crystal & symmetry & theory & remark & enthalpy of formation [eV per atom] \\
\hline
Hf3WSi8 & Amm2 & DFT-PBEsol & - & -0.48 \\
CsGeClI₂ & Pmmm & DFT-PBE & - & -1.06 \\
NbBiTe₄ & Imma & PET-OMAD-S (machine-learned potential) & - & -0.19 \\
Y2Re2AlSb & Amm2 & DFT-PBEsol & - & -0.26 \\
Ga₂Li₂SSe₃ & P3m1 & PBE+D3(BJ) & - & -0.54 \\
AuWK₂F₆ & Fm3̄m & SCAN & doubtful: it includes the strain energy of another functional's geometry & -2.08 \\
Pb₄Pt & Ccce & MACE-MPA-0 (machine-learned potential) & - & -0.13 \\
HgCd₂S₂Se & P3m1 & PBE+D3(BJ) & - & -0.48 \\